{"compound": "zinc-blende SiGe", "space_group": "F-43m", "system": "P on Ge's site next to Sb on Si's site, an ordered alloy, charge 0, atom: Sb with 3 Ge at 2.61 to 2.62 Å and 1 P at 3.24 Å, part of the defect", "method": "PBEsol ΔSCF on r²SCAN geometries", "remark": "such values missed their lab check, which had only other elements; one k-point can split like atoms by about 0.3 eV", "core-level Sb 3d binding-energy shift (relative to Sb on Si's site at charge +1) [eV]": -0.93}